r2SCAN on r2SCAN+rVV10 geometries predicts that a Cl atom (bonded to Cl) of intact adsorbed Cl2 on amorphous HfO2 surface at a coverage of 6.7 F atoms per nm² (θ = 0.84 nm⁻²) (remark: one small patch, and a learned potential made the glass; the surface is metastable, as it has a lower form) has a Cl Bader charge (ground state) of -0.04 e.